Calculations on CeHgSn (No. 186) with PBE+D3 yield a D(E) averaged from about 0.2 eV below to about 0.2 eV above E_F of 2.681 states/eV per atom, a spin polarization around the Fermi energy of 69.33 % and a maximum local spin moment of 0.794 μB.

With PBEsol, we obtain for Ti4CN3 (C2/m) (+1.6% uniaxial strain along [100], other dimensions held) a D(E) averaged from about 0.2 eV below to about 0.2 eV above E_F of 0.360 states/eV per atom, an energy relative to the unstrained structure of 3.933 meV atom⁻¹ and an applied uniaxial stress (σ > 0 for tension) of 8.431 GPa.

With LDA, we obtain for WP₂ (tungsten diphosphide) (No. 139) a D(E) averaged from about 0.2 eV below to about 0.2 eV above E_F of 0.538 states/eV per atom and a mean Fermi velocity ⟨v_F⟩ of 6.943 10⁵ m/s.

With r²SCAN, we obtain for IrPt₂NiSi₂ (No. 166) a D(E) averaged from about 0.2 eV below to about 0.2 eV above E_F of 0.562 states/eV per atom.

Calculations on Fe₃NiB₂ (No. 42) with PBEsol yield a D(E) averaged from about 0.2 eV below to about 0.2 eV above E_F of 0.853 states/eV per atom, a spin polarization around the Fermi energy of -15.93 % and a maximum local spin moment of 1.814 μB.

With r²SCAN, we obtain for SrFeNSe₂ (No. 123) a D(E) averaged from about 0.2 eV below to about 0.2 eV above E_F of 0.385 states/eV per atom, a spin polarization around the Fermi energy of 45.85 % and a maximum local spin moment of 2.049 μB.

Calculations on Ta₂Ga₃ (No. 83) with PBEsol yield a D(E) averaged from about 0.2 eV below to about 0.2 eV above E_F of 0.476 states/eV per atom, an isotropic shear modulus μ (Hill approximation) of 55.38 GPa, an E_VRH of 149.0 GPa, an elastic constant C11 of 232.2 GPa, an elastic constant C12 of 99.54 GPa and an elastic constant C13 of 144.6 GPa.

Calculations on VMoN₂ (No. 164) (ε_[0001] = +3%, uniaxial) with PBEsol yield a D(E) averaged from about 0.2 eV below to about 0.2 eV above E_F of 0.478 states/eV per atom, a mean Fermi velocity ⟨v_F⟩ of 5.035 10⁵ m/s, an energy relative to the unstrained structure of 18.48 meV atom⁻¹ and an applied uniaxial stress (σ > 0 for tension) of 21.80 GPa.

With LDA, we obtain for SbVS4 (P3m1) a D(E) averaged from about 0.2 eV below to about 0.2 eV above E_F of 0.526 states/eV per atom, a spin polarization around the Fermi energy of 38.23 % and a maximum local spin moment of 1.024 μB.

With r²SCAN, we obtain for TeSbBr (No. 187) a D(E) averaged from about 0.2 eV below to about 0.2 eV above E_F of 0.634 states/eV per atom.

With PBE, we obtain for TiTaC2 (R-3m) a D(E) averaged from about 0.2 eV below to about 0.2 eV above E_F of 0.292 states/eV per atom and a mean Fermi velocity ⟨v_F⟩ of 6.860 10⁵ m/s.

Calculations on a sheet of Nb2S3Se with PBEsol yield a D(E) averaged from about 0.2 eV below to about 0.2 eV above E_F of 0.824 states/eV per atom.

Calculations on CdAgCu (No. 74) (biaxial ε_∥ = +1%, (010) plane) with PBEsol yield a D(E) averaged from about 0.2 eV below to about 0.2 eV above E_F of 0.350 states/eV per atom, an energy relative to the unstrained structure of 1.071 meV atom⁻¹ and an average in-plane stress (tensile positive) of 1.038 GPa.

Calculations on Ti2MoRu (P4/mmm) with PBE yield a D(E) averaged from about 0.2 eV below to about 0.2 eV above E_F of 0.739 states/eV per atom and a mean Fermi velocity ⟨v_F⟩ of 5.229 10⁵ m/s.

Calculations on a two-dimensional crystal of ZrSnSe₄ (uniaxial ΔL/L_0 = -2.4% along the in-plane direction orthogonal to a shortest lattice vector) with PBE yield a D(E) averaged from about 0.2 eV below to about 0.2 eV above E_F of 0.205 states/eV per atom, an energy relative to the unstrained structure of 2.787 meV atom⁻¹ and a 2D uniaxial stress σ (positive in tension) of -0.937 N/m.

Calculations on Co₂NiSi₆ (No. 139) (+2% strain along [110], no Poisson relaxation) with r²SCAN yield a D(E) averaged from about 0.2 eV below to about 0.2 eV above E_F of 0.240 states/eV per atom.